- ZnBeS2 (I-42d): Boltzmann equation in r2SCAN share of the lattice thermal conductivity that is tunnelling between modes at 300 K by the Boltzmann equation in r2SCAN 1.00 %, ratio of the best direction's lattice thermal conductivity to the worst's at 300 K by the Boltzmann equation in r2SCAN 1.02, lattice thermal conductivity in its worst direction at 300 K by the Boltzmann equation in r2SCAN 20.95 W/(m K), mean width of the phonons, as a share of their frequency, at 300 K by the Boltzmann equation in r2SCAN 0.60 %, mean lattice thermal conductivity in r2SCAN at 300 K 21.16 W/(m K)
- ordered GeTe0.5S0.5 (10-14) (R-3m): r2SCAN surface energy 0.04 J/m2
- Y3RuCu2 (P4/mmm): phonons alone in r2SCAN, at 300 K mean free path of electrons at 300 K in r2SCAN, with any correction for spin-orbit coupling 7.5 nm, phonon-limited resistivity at 300 K in r2SCAN, with any correction for spin-orbit coupling 18.72 μΩ cm
- InSnO3 (P-31m), temperature: 300, mass of: Sn, mass: 28.1: Boltzmann equation in r2SCAN, with Sn's mass set to 28.1 mean lattice thermal conductivity at 300 K by the Boltzmann equation in r2SCAN, with one element's mass changed 19.45 W/(m K), lattice thermal conductivity in its best direction at 300 K by the Boltzmann equation in r2SCAN, with one element's mass changed 24.22 W/(m K), lattice thermal conductivity in its worst direction at 300 K by the Boltzmann equation in r2SCAN, with one element's mass changed 9.91 W/(m K), ratio of the best direction's lattice thermal conductivity to the worst's at 300 K by the Boltzmann equation in r2SCAN, with one element's mass changed 2.44, mean lattice thermal conductivity with one isotope of each element at 300 K by the Boltzmann equation in r2SCAN, with one element's mass changed 19.49 W/(m K), mean width of the phonons, as a share of their frequency, at 300 K by the Boltzmann equation in r2SCAN, with one element's mass changed 1.15 %